We ran r2SCAN+rVV10 on ZnIn22SnO32 [P-42m, #111] and found that its magnetization M is 0.0 μ_B/atom.
When Ga2SnSe3 [P3m1, #156] is calculated with r2SCAN+rVV10, the calculated Kane energy EP of the lowest direct interband transition is 2.39 eV.
We ran Boltzmann equation in PET-MAD, on a structure that the potential relaxed and DFT didn't on Li2CuTaSe4 [P-42m, #111] (temperature: 300) and found that its isotropic average of the lattice thermal conductivity κl at 300 K from MLP-based BTE calculations is 3.83 W/(m K), its κL along the highest-κL direction (BTE, MLIP, 300 K) is 7.27 W/(m K), its smallest eigenvalue of κ_lat (ML potential, phonon BTE, T = 300 K) is 2.11 W/(m K), its κph anisotropy ratio (max/min, 300 K, MLFF + BTE) is 3.44, its isotopically pure mean κL at 300 K (MLIP, BTE) is 3.90 W/(m K) and its average phonon linewidth-to-frequency ratio at 300 K from the Boltzmann transport equation with a machine-learned interatomic potential is 2.58 %.
We ran r2SCANh on La3CI6 [P-1, #2] and found that its calculated direct band gap is 1.23 eV, its theoretical density is 4.80 g/cc and its signed distance to the hull of all other phases (positive above) is 31 meV per atom.
When NaGdTi2O6 [Cmc21] is calculated with r²SCAN, the average volume per atom is 11 Å³/atom.
When BaZn2O3 [Immm, #71] is calculated with r²SCAN, the static relative permittivity is 24.
We ran HSE06, on the structure from r2SCAN+rVV10 on SnS2 [Fd-3m] and found that its ε∞ (HSE06) is 6.27. Measurements on SnS2 (P-3m1) find an electronic permittivity of 7.6 (in the basal plane, infrared reflectivity).
When MgBe3Te4 [Pm, #6] (temperature: 300, carriers: holes, doping: 19) is calculated with phonons at Γ and the response to a field (r2SCAN+rVV10), the static relative permittivity supplied to AMSET is 8.2 and the ħω_po is 45 meV.